The (310) facet of Nb-Rh compound Nb₈Rh (I4/mmm, No. 139) was studied in r²SCAN, where its surface energy equals 2.60 J m-2.
Within r2SCAN+rVV10, the (210) surface of CaAuIn (Pnma) is found to have an electron work function of 3.53 eV.
Ca3Ga2Ge4O14 (C2) was studied in r²SCAN, where its net magnetic moment μ equals 0.00 μB per atom.
Within r2SCANh, lithium nickel iron oxide (Li₄Ni₂Fe₅O₁₂) (P2₁, No. 4) is found to have a volume per atom of 9.2 Å^3/atom.
iridium tin sulfide (IrSn₃S) (C2/c, No. 15) was studied in HSE06, where its calculated Eg^dir equals 0.51 eV and its calculated band-gap energy (incl. SOC) equals 0.52 eV.
Within r²SCAN, the (20-1) surface of Cu4ScAl3(SO4)8 (C2/m) is found to have a surface energy of 0.34 J m-2.
In experiments on CdSiP2 (I-42d), the density is 3.997 g/cm³ (chalcopyrite, X-ray). CdSiP₂ (I-42d, No. 122) was studied in r²SCAN, where its D_calc equals 3.96 g/cm3, its formation energy with respect to competing phases equals -114 meV per atom and its cohesive energy of the solid equals 3.42 eV/atom.
sodium calcium tin selenide (NaCa₇Sn₄Se₁₆) (C2/m, No. 12) was studied in HSEsol, where its heat of formation equals -1.29 eV/atom.
As measured, NaMgF3 (Pnma) has a bulk modulus of 75.7 GPa (orthorhombic perovskite, 298 K, adiabatic, isotropic average). NaMgF3 (Pnma) was studied in r2SCAN+rVV10, where its bulk modulus equals 81 GPa.
Within r²SCAN, the (021) facet of scandium hafnium nitride (ScHf₃N₄) (Cmmm, No. 65) is found to have an electron work function of 1.94 eV.
Rb8Li8Mg7CrO16 (P1) was studied in r²SCAN, where its volume per atom equals 14.0 Å^3/atom.
a Hf₃SiO(130) slab (Cmcm, No. 63) was studied in r2SCAN+rVV10, where its electron work function equals 3.87 eV.
tantalum iron phosphide (TaFeP) (Pnma, No. 62) was studied in r²SCAN, where its heat of formation equals -0.73 eV/atom.
The (101) facet of Mg-Pd-Ag compound MgPd₂Ag (I4/mmm, No. 139) was studied in PBEsol, where its electron work function equals 4.55 eV.
Within r2SCAN+rVV10, (NO₂)₈Tc(AsF₆)₇F₆ (P1, No. 1) is found to have a heat of formation of -1.69 eV/atom.
calcium copper germanide (CaCuGe₃) (P2/m, No. 10) was studied in r²SCAN, where its heat of formation equals -0.31 eV/atom.
Nb6Mo5Ru (Immm) was studied in r²SCAN, where its Wulff shape elongation equals 1, its flatness of the equilibrium crystal shape equals 1.01, its Wulff-shape surface energy Σγ_hkl A_hkl/ΣA_hkl equals 2.89 J m-2, its formation energy of a 5 nm nanoparticle equals 0.182 eV/atom and its particle sphericity from the Wulff construction equals 0.96.
The (01-18) surface of Zr3NbC4 (R-3m) was studied in r2SCAN+rVV10, where its surface energy equals 1.86 J m-2.
The (110) facet of Hf-Au compound HfAu₂ (I4/mmm, No. 139) was studied in r²SCAN (remark: on (110), with the saddle 0.77 eV below the gas), where its Ea(H₂O(g) dissociative adsorption, r2SCAN) equals 0.00 eV.
Cd₁₅ReO₈Te₈ (C2, No. 5) was studied in r²SCAN, where its heat of formation equals -0.68 eV/atom.
Within r²SCAN, the (20-21) facet of kotulskite (PdTe) is found to have a surface energy of 0.47 J m-2.
A Mg dopant on a Si site in Ag₂CdSiSe₃S (Cm, No. 8) was studied in r2SCAN+rVV10, against HSE06's band edges, where its acceptor ionization energy ΔEA from the valence band edge equals 0.40 eV, its energy separation between the deepest defect level and the nearest band edge equals 0.40 eV, its peak emission energy Eem of the defect equals 0.00 eV and its classical capture barrier equals 0.13 eV.
Sc2Zr3N4 (C2/m) was studied in r²SCAN, where its volume per atom equals 13.2 Å^3/atom.
Within r2SCAN+rVV10, OF₂ (Pnma, No. 62) is found to have a net magnetic moment μ of 0.00 μB per atom.